Simulation summary

DFT-PBE run on Mn2Ta2O7 (Fd-3m), +1.6% biaxial strain in the (001) plane (remark: not the ground state) finished: calculated band gap = 1.42 eV
DFT-PBEsol run on 21R-carborundum, +0.75% uniaxial strain parallel to [1-100] finished: mean electron mass = 0.44 electron masses [expt.: unstrained SiC (α, wurtzite, P63mc): electron mass = 0.6 m_e]
MACE-MPA-0 (machine-learned potential) run on PbSnSTe (R3m), -1% biaxial strain in the (0001) plane finished: energy relative to the unstrained cell = 0.963 meV/atom, mean in-plane stress, positive in tension = -0.495 GPa
MACE-MPA-0 (machine-learned potential) run on MnCoFe6 (Pmm2) finished: shear modulus (Hill average) = 62.45 GPa, Young's modulus (Hill average) = 149.2 GPa
DFT-PBEsol run on Pb4SSe3 (R-3m), +1% uniaxial strain along [11-20] finished: energy relative to the unstrained cell = 0.487 meV/atom, uniaxial stress, positive in tension = 0.581 GPa
PBE+SOC run on ZrMoN2 (P-3m1), +2% strain along [1-100], no Poisson relaxation finished: density of states within about 0.2 eV of the Fermi level = 0.355 states/eV per atom, mean Fermi velocity = 3.234 10⁵ m/s
DFT-PBE run on MnAg (Pm-3m), constrained to the CdAg lattice finished: density of states within about 0.2 eV of the Fermi level = 0.593 states/eV per atom, mean Fermi velocity = 6.656 10⁵ m/s, spin polarisation near the Fermi level = -41.79 %, largest spin moment on one atom = 4.270 μB
DFT-PBE run on CrFeZnTl (P4mm) (remark: not the ground state) finished: net moment = 1.39 μB per atom
rSCAN run on Sr2GaSbO6 (Fm-3m) finished: mean electron mass = 0.22 electron masses
r²SCAN+D3(BJ) run on WMoTe4 (P21/m), -2.4% uniaxial strain parallel to [010] finished: volume = 25.8 Å³ per atom
PET-OMat-S (machine-learned potential) run on Ti2Zr3Al (R32) finished: bulk modulus = 91 GPa
PET-OMAD-S (machine-learned potential) run on In2GaAs3 (P3m1) finished: volume = 26.4 Å³ per atom
PET-OMat-S (machine-learned potential) run on TaVC2 (P-6m2), +2% uniaxial strain parallel to [0001] finished: volume = 10.2 Å³ per atom
SevenNet-l3i5 (machine-learned potential) run on lead(II) tellurite (PbTeO3) (P21/m) finished: lowest optical phonon at the zone centre (negative if imaginary) = -33.08 cm⁻¹
DFT-PBE run on potassium aurate(III) (KAuO2) (Cmcm), -2% uniaxial strain parallel to [001] (remark: doubtful: the k-points may have missed a band edge, or a crossing of bands) finished: mean electron mass = 1.09 electron masses
hybrid DFT (HSE06) run on hafnium dioxide (HfO2) (P42/nmc) finished: calculated band gap = 6.39 eV [expt.: HfO2 (amorphous): band gap = 5.7 eV (electron energy loss spectroscopy)]
DFT (r2SCAN) run on NaNbS2 (P63/mmc) finished: calculated smallest direct gap = 1.539 eV
DFT (r2SCAN) run on Y2InN3 (P-3m1), at 15 GPa finished: static permittivity = 31.0
DFT (r2SCAN) run on VWN2 (Pmm2), -1.6% uniaxial strain along [001] finished: density of states within about 0.2 eV of the Fermi level = 0.461 states/eV per atom, mean Fermi velocity = 4.069 10⁵ m/s, energy relative to the unstrained cell = 4.791 meV/atom, uniaxial stress, positive in tension = -10.06 GPa
vdW-DF-cx run on WReO6 (P4/mmm), under an applied pressure of 3 GPa finished: density of states at the Fermi level = 0.162 states/eV per atom
PET-OMat-S (machine-learned potential) run on HgPbSe2 (P3m1) finished: elastic constant C11 = 41.72 GPa, elastic constant C12 = 24.33 GPa, elastic constant C13 = 24.24 GPa, elastic constant C33 = 43.95 GPa, elastic constant C44 = -4.79 GPa
SevenNet-0 (machine-learned potential) run on ScInO3 (R32), +2% equibiaxial strain in (0001) finished: energy relative to the unstrained cell = 8.853 meV/atom, mean in-plane stress, positive in tension = 5.583 GPa
DFT-PBEsol run on NiAgSn8 (C222) finished: density of states within about 0.2 eV of the Fermi level = 0.402 states/eV per atom
DFT (LDA) run on PbMg4SeTe4 (R3m) finished: calculated smallest direct gap = 1.542 eV